Formula, Space group, System, Method, Remark, Electron effective mass [m_0], experiment
rhombohedral LiVSe2, R3m, +1.5% biaxial strain in the (0001) plane, DFT (PBEsol), -, 1.03, -
Pb5MgSe6, C2/m, -, DFT (PBEsol), doubtful, 0.17, -
chalcopyrite AgGaTe2, -, +1% biaxial strain in the (001) plane, DFT (PBEsol), doubtful: the gap is so narrow that the bands may be inverted, 0.04, -
orthorhombic Mg2Zn3S2Se3, Imm2, +2% biaxial strain in the (010) plane, vdW-DF2, -, 0.16, -
monoclinic InGaAl4Se6, Cm, +3.38% shear strain between [010] and [001], SCAN+rVV10, doubtful, 0.54, -
trigonal PbMg5S4Se2, P3m1, -, DFT (PBEsol), -, 1.02, -
C2H6O2S, Cmcm, -, MGGAC, -, 0.67, -
rhombohedral Al5B2P2As5, R3m, +2% biaxial strain in the (0001) plane, SCAN, -, 0.27, -
triclinic C4H8N2O2Se, P-1, -3% uniaxial strain along [010], r2SCAN+rVV10, doubtful, 3.79, -
monoclinic TeO2, C2/c, -, revTPSS, -, 0.47, -
orthorhombic Hf2SnGeO8, Pmmn, -, DFT (PBEsol), -, 0.38, -
AlTaN2O, P4mm, at 10 GPa, HSE06 hybrid DFT, -, 0.53, -
Ga2S3, I41md, +1% uniaxial strain along [001], mTASK, -, 0.66, -
orthorhombic RbKC2O2, Cmcm, -1.5% uniaxial strain along [010], TASK, -, 0.73, -
beta-GaN, -, -1.6% uniaxial strain along [110], DFT-LDA, -, 0.17, "unstrained GaN (zincblende, F-43m): electron mass 0.15 m_e (band edge)"
hexagonal GeO2, -, -, HSE06 hybrid DFT, -, 0.42, -
tetragonal Rb2CsNbO4, I-42m, -, r2SCAN meta-GGA, -, 0.53, -
tetragonal Ca4Zr3O10, I4/mmm, -, DFT-LDA, -, 0.51, -
cubic Cu6SnMoS8, F-43m, -, r2SCAN meta-GGA, -, 0.22, -
Li6TaBiO8, Fmm2, -2% uniaxial strain along [010], HSE06 hybrid DFT, -, 1.08, -
C4H8N10O8, P-1, -, r2SCAN+D3(BJ), doubtful, 4.40, -
C16H8Br2As2O2, P21/c, -, HISS, "doubtful: the cells may differ in a second way, such as a distortion that only some of them made, so their differences needn't come from the stated change", 2.33, -
monoclinic BaSiP2O8, C2/m, "-2.4% biaxial strain in the (001) plane, other dimensions held", r2SCAN meta-GGA, -, 0.55, -
tetragonal Ba4CaO5, I4/m, -, SCAN+rVV10, doubtful, 0.55, -
CsPF4, C2, -, DFT-LDA, -, 1.43, -
orthorhombic GaVO4, Pnc2, -, DFT (PBEsol), doubtful, 2.00, -
trigonal CdGeIn2O5, P3m1, on the lattice of CdGeGa2O5, r2SCAN+rVV10, -, 0.23, -
Tl2YBiS4, P2/m, -, r2SCAN meta-GGA, -, 0.25, -
CsKGe2H6, Pm, -, DFT (PBEsol), -, 0.77, -
RbLi2BrCl2, Immm, -1.6% uniaxial strain along [010], r2SCAN meta-GGA, -, 0.41, -
CsNaCd2P2, P4mm, -, mTASK, doubtful, 0.28, -
cubic SrCaOsH6, F-43m, -, SCAN, -, 0.74, -